Task: estimate the r²SCAN on r²SCAN+rVV10 geometries result for a surface Ru atom (bonded to 9 Ru, and to Se of the adsorbate; level with the adsorbate-free surface's top heavy atom) beside reacted H2Se (split into Se (on Ru) and 2 × H (on Ru)) on bare Ru(0001) (coverage 0.99 per nm²) (remark: other products may be lower).
Answer: Bader charge of Ru (ground state) 0.01 e and Bader charge of Ru (with the core hole, counting its charge) -0.28 e